Calculated properties

Crystal & Space group & System & Method & Remark & Result \\
\hline
B3-type AlN with cation-site occupancies of 16.7% Ga and 16.7% La & - & zero stress, one Al$_{32}$Ga$_{8}$La$_{8}$N$_{48}$ special quasirandom structure (SQS) & r2SCAN & not checked against measurements & cell length a 4.582 Å \\
the reaction SiHCl3* → SiHCl2* + Cl* on Si-terminated tetragonal MoSi2(112) precovered with 2.4 (CH3)3CN per nm² & - & 1.65 nm² cell & optB88-vdW//rev-vdW-DF2 & the same calculation in rev-vdW-DF2 missed its lab check on clean surfaces' barriers; the layer rearranges into a higher form than its reference, and a lower one may exist; the barrier may be too low, as DFT didn't follow the whole path & E$_{TS}$ − E(separately adsorbed products) 2.39 eV \\
a-In-Sn-O (In:Sn = 9:1) containing an H_i defect & - & mean over 9 sites with 3 In around the hydroxyl's O, Fermi level at the conduction band minimum, against ½H2 & HSE06 & a learned potential made the glass; not checked against measurements & defect formation energy, q = +1 -1.31 eV \\
amorphous Ga-Zn oxide (Ga:Zn = 1:5) & - & O atom (neighbours Zn at 1.92 Å (which has 5 O), Zn at 1.94 Å (4 O), Ga at 1.95 Å (4 O), Zn at 2.02 Å (4 O); 3.64 Å from the defect) at interstitial H (charge -1; as H on metal; nearest metals Zn at 1.6 Å, Ga at 1.7 Å, Ga at 3.1 Å, Zn at 3.2 Å and Zn at 3.4 Å) & HSE06 ΔSCF on r2SCAN geometries & not checked against measurements; a learned potential made the glass; usually not the lowest form at this charge; without the cell's charged background, about 0.2 eV higher per unit of positive charge & core-electron binding energy shift ΔCEBE of O 1s from the O mean in the defect-free film -0.05 eV \\
tetragonal polymorph of HfO$_{2}$ (P42/nmc) with 9.38% of its cation sites taken by Sc and 9.38% by V & - & zero stress, one Hf$_{26}$Sc$_{3}$V$_{3}$O$_{64}$ special quasirandom structure (SQS) & r2SCAN+rVV10 & not checked against measurements; the tetragonal cell is distorted, and is tetragonal only on average & computed E$_{gap}$ (counting any defect levels) 2.4 eV \\
an extra Ta atom in amorphous TiB2 & - & relaxed from the largest voids, mean over sites & r2SCAN & not checked against measurements; a learned potential made the glass; the glass settled further at some sites & incorporation energy with respect to bulk Ta -1.17 eV \\
ordered In$_{0.25}$Al$_{0.75}$P & P-43m, no. 215 & substitutional Re on the In site (ReIn), chemically ordered alloy & G₀W₀@r2SCAN + r2SCAN relaxation energies & spin-orbit coupling matters here, and is left out; less sure for a partly filled d or f shell; the host's gap may be too narrow; not converged with the cell's size; not checked against measurements & transition level ε(+/0) measured from the VBM 1.09 eV; transition level ε(0/-) measured from the VBM 2.32 eV \\
alpha-stannous oxide & - & substitutional In on the Sn site next to substitutional Y on the Sn site (InSn–YSn), defect charge of 0 & r2SCAN & such values missed their lab check, which had only other elements & initial-state Sn 3d core-level binding energy shift relative to the pristine crystal for an atom 3.2 Å from the defect center 0.10 eV; initial-state Sn 3d core-level binding energy shift relative to the pristine crystal for an atom 3.8 Å from the defect center 0.05 eV; initial-state Sn 3d core-level binding energy shift relative to the pristine crystal for an atom 4.2 Å from the defect center 0.14 eV; ΔE$_{B}$(Sn 3d) relative to the perfect crystal (initial state, mean of 2 atoms 4.6 Å from the defect centre) 0.03 eV; initial-state Sn 3d core-level binding energy shift relative to the pristine crystal for an atom 4.7 Å from the defect center -0.08 eV; initial-state Sn 3d core-level binding energy shift relative to the pristine crystal for an atom 4.8 Å from the defect center -0.07 eV \\
HfO$_{2}$(-111) (monoclinic, fluorinated surface, 18.3 F/nm²) & - & ligand transfer F* + HBr → Br* + HF, which hands Br to a top Hf atom (originally bonded to 5 F and 3 O), 1.31 nm² supercell & r2SCAN+rVV10 & the saddle covers only part of the step; the starting site has a lower form; the surface is metastable, as it has a lower form & Br-Hf separation at the saddle point (bond formed in the reaction) 2.48 Å; H-F separation at the saddle point (bond formed in the reaction) 0.94 Å; interatomic H-Br distance in the activated complex (bond cleaved by the reaction) 2.54 Å; lower bound on the magnitude of the transition-state imaginary frequency 358 1/cm \\
the reaction SiH(CH3)3* → SiH(CH3)2* + CH3* on Ru(0001) precovered with 11.8 F per nm² & - & 1.02 nm² cell & harmonic transition-state theory on r2SCAN+rVV10//rev-vdW-DF2 & the same calculation in rev-vdW-DF2 missed its lab check on clean surfaces' barriers; only an estimate, as no saddle converged; may be too fast, as any rise to the separated fragments isn't counted & 200 °C forward rate constant, log10(k/s⁻¹) -6.9; 300 °C forward rate constant, log10(k/s⁻¹) -3.8; 400 °C forward rate constant, log10(k/s⁻¹) -1.6; log10 of the reactive sticking probability at 300 °C, assuming no blocking by the layer -12.7 \\
7.5 HBr nm⁻² on initially bare 4H-SiC(11-20) & - & reaction HBr(g) → HBr(surface, split or whole), 1.07 nm² supercell & rev-vdW-DF2//r2SCAN+rVV10 & r2SCAN+rVV10 missed its lab check on metals & integral reaction energy at this coverage, averaged from zero coverage -3.12 eV; avg. reaction energy, initial coverage 3.7 nm⁻², final coverage as stated -2.89 eV \\
metathesis reaction RuCl4 + AlH(CH3)2 → RuHCl3 + Al(CH3)2Cl in the gas phase & - & - & ωB97M-V//ωB97X-D3(BJ) & not checked against measurements; a ground state's spin is unsure & ΔH of reaction at 298 K -159.0 kJ/mol; reaction Gibbs energy Δ$_{r}$G at 100 °C and 1 bar -162.9 kJ/mol; reaction Gibbs energy Δ$_{r}$G at 200 °C and 1 bar -164.3 kJ/mol; reaction Gibbs energy Δ$_{r}$G at 300 °C and 1 bar -165.7 kJ/mol; reaction Gibbs energy Δ$_{r}$G at 400 °C and 1 bar -167.1 kJ/mol \\
hafnon (hafnium orthosilicate) & - & substitutional F on the O site next to substitutional La on the Hf site (FO–LaHf), charge -1, spin 1/2, about Cs symmetry, nucleus: Si with 3 O at 1.64 to 1.65 Å and 1 F at 1.85 Å, with the most spin & PBEsol on HSE06 geometries & this charge is never the stable one; the isotropic part lacks core polarization & isotropic hyperfine constant a(²⁹Si) -596 MHz; anisotropic ²⁹Si hyperfine constant b (A∥ = a + 2b) -34.5 MHz \\
α-Al2O3 & R-3c & Ga on Al's site next to N on O's site, charge +2, spin 1/2, about C1 symmetry, nucleus: Ga with 5 O at 1.82 to 2.13 Å, part of the defect, 2.64 Å from the atom with the most spin & HSE06 & the isotropic part lacks core polarization & Fermi contact term for ⁶⁹Ga -43.2 MHz; ⁶⁹Ga anisotropic hyperfine parameter b (A∥ = a + 2b) 1.99 MHz \\
elemental silicon & - & substitutional Te impurity next to a substitutional Zn impurity (TeSi–ZnSi), charge state +1, total spin 1/2, point group approx. Cs & r2SCAN on HSE06 geometries & probably depends on the cell's size & total net spin on silicon atoms 0.91 electrons; total net spin on tellurium atoms 0.00 electrons; total net spin on zinc atoms 0.09 electrons \\
α-cristobalite SiO$_{2}$ (101) face, 4.9 single silanols per square nanometre, after adding 4.9 HF units per square nanometre & - & recoil ejection of F from the surface, kick along the outward normal to the F atom, which has no covalent bonds to the surface and lies 1.97 Å below the highest atom, 1.63 nm² cell at 0 K, one trajectory after a recoil of 3.608 eV, the departing fragment being the kicked atoms with any ligands that hung on them, less any that have broken away & r2SCAN molecular dynamics & may be off, as the trajectory didn't conserve energy well & μ of the departing fragment within its integration spheres at 8.79 fs 0.00 μ_B; μ of the departing fragment within its integration spheres at 23.79 fs 0.00 μ_B; μ of the departing fragment within its integration spheres at 39.16 fs 0.00 μ_B; μ of the departing fragment within its integration spheres at 53.6 fs 0.00 μ_B; μ of the departing fragment within its integration spheres at 68.94 fs 0.00 μ_B; μ of the departing fragment within its integration spheres at 84.17 fs 0.00 μ_B \\